{"compound": "Ba2IrInO6", "space_group": "C2/m", "method": "PBEsol", "average Ba-site bond length (5 nearest neighbors) [Å]": 2.791}